Simulation summary

Crystal	Space group	System	observed	Method	Remark	Result
tetragonal SrTi₂Nb₂O₆	P4/mmm	-	-	r2SCAN	-	net magnetization 0.00 μB/atom
YAlSe3	Pm	-	-	derived from HSE06, and from the study of doping limits (r2SCAN, against HSE06's band edges)	-	energy difference between the n-type and p-type doping limits 2.30 eV
Tm3O4Cl	Cmcm	-	-	r2SCAN+rVV10	-	bulk modulus B0 127 GPa
rhombohedral ErBiO₃	R3c	-	-	r2SCAN+rVV10	with spin-orbit coupling	energy relative to competing phases 44 meV per atom
monoclinic CuIn₃₁Sn₁₆Se₁₆	P2	-	-	r2SCAN+rVV10	-	shear modulus G 17 GPa; Young's modulus 45 GPa
NaBa2O	Cmme	-	-	r2SCAN	-	computed energy band gap 0.00 eV
tetragonal Ta₄NiAl(101) slab	P4/nbm	ISPIN = 1	-	r2SCAN	-	vacuum work function 4.31 eV
tetragonal strontium stannate	-	-	SrSnO3 (orthorhombic, Pnma): optical gap = 3.88 eV (powder, UV-Vis reflectance)	HSE06	-	computed energy band gap 3.47 eV
rhombohedral Bi₆TeO₁₂	R-3	neutral O-site vacancy (VO)	-	r2SCAN	-	total magnetic moment change ΔM upon vacancy formation 0.00 μB
hexagonal Ba₃As₂P	P-62m	-	-	HSE06	-	computed minimum direct band gap 1.16 eV; bandgap calculated with spin–orbit coupling (SOC) 0.93 eV; ρ_calc 4.67 g/cm³; energy relative to competing phases -4 meV per atom
orthorhombic Al₂GeO₅	Cmcm	-	-	HSE06	-	computed energy band gap 6.11 eV
orthorhombic Nb₂B₃	Cmcm	dilute P solute	-	r2SCAN	-	ΔH_sol(P) 0.98 eV; solution enthalpy ΔH_sol of P at the solid solubility limit 1.93 eV; P-induced volume change per dopant atom 6.1 Å3
perovskite yttrium scandate(121) slab	-	-	-	HSE06, as a correction to r2SCAN+rVV10	-	ionization potential from the HSE06 hybrid functional 7.41 eV; HSE06 electron affinity of the most stable surface 1.08 eV
tetragonal NaGaGeS₄	I-4	-	-	r2SCAN+rVV10	-	ρ_calc 3.03 g/cm³; crystal binding energy relative to isolated atoms 3.76 eV per atom
tetragonal Zr₃TiO₈	I-42m	Zn in an interstitial position (Znᵢ)	-	the study of a defect (r2SCAN, against HSE06's band edges)	-	defect formation energy for a midgap Fermi level, minimized over the allowed atomic chemical potentials 1.30 eV; ΔEf of the interstitial (EF at mid-gap, μ of the pure element) 1.30 eV
orthorhombic bismuth thiophosphate	Ibca	-	-	HSE06	-	computed minimum direct band gap 2.29 eV; bandgap calculated with spin–orbit coupling (SOC) 1.87 eV
triclinic Au₃(BN₄O₁₂)(NO₂)₄(NO₃)₁₂	P-1	-	-	HSE06+D3	-	net magnetization 0.00 μB/atom
rhombohedral La₂Hg₃O₆	R-3c	neutral O-site vacancy (VO)	-	r2SCAN	-	total magnetic moment change ΔM upon vacancy formation 0.00 μB
Ba2Ca2Al15	R-3m	(01-12) surface	-	r2SCAN	-	vacuum work function 3.28 eV
orthorhombic Ga₁₆Al₁₆As₃₁N(100) slab	Fmm2	-	-	r2SCAN	-	surface energy 0.78 J m-2
triclinic Ag₁₆Cu₈RuO₄(PO₄)₇	P1	-	-	HSE06	-	computed energy band gap 1.43 eV
trigonal Ba₂CaO₃	P-3m1	Zn in an interstitial position (Znᵢ)	-	the study of a defect (r2SCAN, against HSE06's band edges)	-	defect formation energy for a midgap Fermi level, minimized over the allowed atomic chemical potentials -0.10 eV; ΔEf of the interstitial (EF at mid-gap, μ of the pure element) -0.19 eV
Sr3BiP	P21/c	-	-	HSE06	-	computed energy band gap 0.94 eV
hexagonal Nb₂PdAl₃(10-10) slab	P6₃/mmc	-	-	r2SCAN	-	surface energy 2.18 J m-2